First-principles data

a-InGaZnO4 at a low density of 5.24 g/cm³, Ga atom (bonded to 4 O; 2.42 Å from the defect) at interstitial H (charge +1; as a hydroxyl; nearest metals Ga at 2.4 Å, Ga at 2.5 Å, Zn at 2.9 Å, Zn at 3.1 Å and Ga at 3.2 Å) | HSE06 on r2SCAN geometries (remark: such values missed their lab check; a learned potential made the glass) | quadrupole coupling C_Q of ⁷¹Ga: 20.9 MHz